Calculated properties

rhombohedral LaAlO3 (R-3c), interstitial Ru by DFT-r2SCAN -> Q_Bader(Ru), q = +6 1.81 e, Q_Bader(Ru), q = +5 1.70 e, Q_Bader(Ru), q = +4 1.53 e, Q_Bader(Ru), q = +3 1.32 e, Q_Bader(Ru), q = +2 1.03 e, Q_Bader(Ru), q = +1 0.71 e